Calculations on an In atom (with a share of the trapped electrons; neighbours O at 2.12, 2.18, 2.25 and 2.54 Å; nearest metal Zn at 3.33 Å; 2.82 Å from the defect) at interstitial H (charge -1; as a hydroxyl; nearest metals Ga at 2.3 Å, In at 2.7 Å, In at 2.8 Å, In at 3.1 Å and Ga at 3.2 Å) in amorphous mixed oxide of indium, gallium and zinc in the atomic proportions 2:3:1 with LAK on r2SCAN geometries (remark: such values missed their lab check, which had only other elements; a learned potential made the glass; it may ionize in a larger cell; metals trap two of the electrons, and in HSE06 such forms are almost never as stable as charge +1; the sign means little, as η is near 1) yield a ¹¹⁵In quadrupole coupling C_Q (eQV_zz/h) of 210 MHz and an electric-field-gradient (EFG) asymmetry η of 0.89.